{"compound": "RuNbO4", "space_group": "No. 109", "method": "DFT-r2SCAN", "visible light transmittance of a film 10 nm thick [%]": 54, "Q_LSP (−ε′/ε″) at 633 nm": 0.00, "633 nm reflectivity [%]": 31, "variation of reflectance R with polarisation at 633 nm [points]": 2, "imaginary part of the interband dielectric function averaged over 800–2500 nm": 7.6, "average 700–1350 nm optical absorption per particle volume for a small spherical nanoparticle in water [μm² per μm³]": 5.4}
{"compound": "antiperovskite Y3AlC", "method": "DFT-r2SCAN", "visible light transmittance of a film 10 nm thick [%]": 24, "Q_LSP (−ε′/ε″) at 633 nm": 0.00, "633 nm reflectivity [%]": 43, "variation of reflectance R with polarisation at 633 nm [points]": 0, "imaginary part of the interband dielectric function averaged over 800–2500 nm": 17.4, "average 700–1350 nm optical absorption per particle volume for a small spherical nanoparticle in water [μm² per μm³]": 4.85}
{"compound": "Ta3O2", "space_group": "No. 39", "method": "r2SCAN+rVV10", "visible light transmittance of a film 10 nm thick [%]": 22, "Q_LSP (−ε′/ε″) at 1064 nm": 0.00, "1064 nm reflectivity [%]": 48, "variation of reflectance R with polarisation at 1064 nm [points]": 1}
{"compound": "Li3Ni4CoO8", "space_group": "No. 12", "method": "DFT-r2SCAN", "visible light transmittance of a film 10 nm thick [%]": 70, "Q_LSP (−ε′/ε″) at 633 nm": 0.00, "633 nm reflectivity [%]": 21, "variation of reflectance R with polarisation at 633 nm [points]": 2, "imaginary part of the interband dielectric function averaged over 800–2500 nm": 5.7, "average 700–1350 nm optical absorption per particle volume for a small spherical nanoparticle in water [μm² per μm³]": 5.6}
{"compound": "La2BiO5", "space_group": "P21/c", "method": "DFT-r2SCAN", "visible light transmittance of a film 10 nm thick [%]": 81, "Q_LSP (−ε′/ε″) at 633 nm": 0.00, "633 nm reflectivity [%]": 15, "variation of reflectance R with polarisation at 633 nm [points]": 3, "a* minus b* in the CIE L*a*b* colour space": -4.2}
{"compound": "AgBiTe2", "space_group": "R-3m", "method": "DFT-r2SCAN", "visible light transmittance of a film 10 nm thick [%]": 5, "Q_LSP (−ε′/ε″) at 633 nm": 0.00, "633 nm reflectivity [%]": 74, "variation of reflectance R with polarisation at 633 nm [points]": 4}
{"compound": "MgTa2N3", "space_group": "No. 193", "method": "DFT-r2SCAN", "visible light transmittance of a film 10 nm thick [%]": 27, "Q_LSP (−ε′/ε″) at 633 nm": 0.00, "633 nm reflectivity [%]": 46, "variation of reflectance R with polarisation at 633 nm [points]": 5}
{"compound": "Cu2GeTeSe2", "space_group": "No. 44", "method": "DFT-r2SCAN", "visible light transmittance of a film 10 nm thick [%]": 47, "Q_LSP (−ε′/ε″) at 633 nm": 0.00, "633 nm reflectivity [%]": 29, "variation of reflectance R with polarisation at 633 nm [points]": 9, "imaginary part of the interband dielectric function averaged over 800–2500 nm": 8.7, "average 700–1350 nm optical absorption per particle volume for a small spherical nanoparticle in water [μm² per μm³]": 5.1}